Calculated properties

Formula  Case  Functional  Remark  Result
Ge(110), with one H on each top Ge atom  etch step (*Ge)(*GeH)2GeH → the surface without it + GeH2(g) (GeH2 leaving, with its neighbour's H), 1.36 nm² cell  rev-vdW-DF2//r2SCAN+rVV10  r2SCAN+rVV10 missed its lab check on barriers; for the first to leave a perfect terrace; the products lie above the transition state; the saddle covers only part of the step  Ea 2.28 eV; overall reaction barrier, taken as the greatest climb from any state to a later one on the energy profile including desorption 3.90 eV
fluorinated α-Al2O3(0001), with 15.3 F per nm²  ligand transfer F* + SiCl(CH3)3 → Cl* + SiF(CH3)3, which hands Cl to a top Al atom (originally bonded to 3 O and 3 F), 1.37 nm² cell  RPBE//r2SCAN+rVV10  r2SCAN+rVV10 missed its lab check on barriers; a lower path may exist; a surface atom is also pulled from its site  intrinsic activation energy (relative to the adsorbed reactant) 2.59 eV; apparent activation barrier relative to the separated reactants 2.76 eV; reverse activation barrier relative to an intermediate 2.59 eV; effective barrier including desorption, defined as the largest rise from any state to a later state 2.76 eV
Si₀.₅Ge₀.₅(100)(2×1) with two H per dimer (one on each atom)  etch step (*Ge)2(*SiH)Ge• + CCl4(g) → (*Ge)2(*SiH)GeCl + CCl3(g) (the dangling bond taking Cl from CCl4), 1.22 nm² cell  rev-vdW-DF2//r2SCAN+rVV10  r2SCAN+rVV10 missed its lab check on barriers; one random arrangement of the alloy; semilocal DFT tends to lower or remove radicals' barriers  energy barrier from the adsorbed reactants to the transition state 0.00 eV; transition state energy ETS referenced to the free reactants -0.34 eV; reverse barrier from the adsorbed products 0.66 eV; overall reaction barrier, taken as the greatest climb from any state to a later one on the energy profile including desorption 0.23 eV
α-cristobalite SiO2(101) with 4.9 F per nm²  ligand transfer F* + PCl3 → Cl* + PFCl2, which hands Cl to a top Si atom (originally bonded to 3 O and 1 F), 1.63 nm² cell  rev-vdW-DF2//r2SCAN+rVV10  r2SCAN+rVV10 missed its lab check on barriers  intrinsic activation energy (relative to the adsorbed reactant) 2.01 eV; apparent activation barrier relative to the separated reactants 1.73 eV; reverse barrier from the adsorbed products 1.68 eV; effective barrier including desorption, defined as the largest rise from any state to a later state 2.01 eV
β-Si3N4(0001) with 6.0 NH2 and 6.0 NH per nm²  etch step (*N)2(*NH)SiH + HF(g) + H2O(g) → (*N)2SiHF···*NH2 + H2O(g) (HF adding across the Si-N back bond (to *NH), with H2O as the proton's relay), 1.50 nm² cell  HSE06-D3(BJ)//r2SCAN+rVV10 with a ωB97M-V cluster correction  r2SCAN+rVV10 missed its lab check on barriers  energy barrier from the adsorbed reactants to the transition state 1.27 eV; overall reaction barrier, taken as the greatest climb from any state to a later one on the energy profile including desorption 1.31 eV
otherwise H-covered Si(001)-2×1 with rebonded SB steps  reaction SiH2Br2(g) → SiH2Br* + Br* (dissociative adsorption) at two neighbouring rebonded atoms at a step's foot (bare Si and bare Si), 4.73 nm² cell  r2SCAN+rVV10  this method missed its lab check on barriers; a lower path may exist  activation barrier from the adsorbed state 0.01 eV; relative energy of the transition state (zero = separated reactants) -0.38 eV; Ea,rev 2.31 eV; energetic span of the reaction path (largest rise from any state to a later one) 0.01 eV